Within DD-PBE0 on HSE06 geometries, interstitial Ti in diamond-cubic Ge in Fd-3m (at the measured lattice, charge +2, spin 1, about C3v symmetry) is found to have a net spin on all the Ge atoms of 0.66 electrons and a net spin on all the Ti atoms of 1.34 electrons.